First-principles data

| Compound | Case | Functional | Remark | Reaction energy to the adsorbed products, relative to the separated reactants [eV] |
|---|---|---|---|---|
| amorphous HfO2 with 6.7 OH per nm² | reaction Si3H8 → SiH(SiH3)2* + H*, 1.19 nm² cell | rev-vdW-DF2//r2SCAN+rVV10 | not checked against measurements; one patch of a glass that a learned potential made | 0.40 |